Simulation summary

compound  space group  case  theory  remark  result
Sr2Pt3AuGa4  P-4m2  -  PBEsol  doubtful  density of states within about 0.2 eV of the Fermi energy 0.509 states/eV per atom
CoPt7  Fm-3m, cubic  biaxial ε∥ = -1%, (001) plane  PBEsol  -  calculated energy gap 0.00 eV
NiAl3  Pmmm  +0.8% biaxial strain in the (001) plane  SCAN  -  density of states within about 0.2 eV of the Fermi energy 0.361 states/eV per atom; average vF 8.183 10⁵ m/s; elastic strain energy 0.609 meV per atom; average in-plane stress (σxx + σyy)/2 (tensile > 0) 0.865 GPa
Hf3TiO8  Pmmm, orthorhombic  -  rev-vdW-DF2  -  calculated energy gap 1.59 eV
Cu2GaBSe4  Ama2, orthorhombic  in the Cu2InBSe4 lattice  PBEsol  -  density of states within about 0.4 eV of the Fermi energy 0.141 states/eV per atom
TaRu  P4/mmm, tetragonal  under biaxial strain of +1% in the (100) plane, other dimensions fixed  TM  -  spectral reflectance at 589 nm 51.14 %; refractive index at a wavelength of 589 nm 4.284; extinction coefficient at 589 nm 2.674; refractive index at a wavelength of 193 nm 1.149; extinction coefficient at 193 nm 3.127
Pb5S3SeTe  R3m, rhombohedral  -  optB88-vdW  doubtful: it includes the strain energy of another functional's geometry  E_form -0.68 eV/atom
InBi  P-6m2  -  rev-vdW-DF2  -  E_form 0.06 eV/atom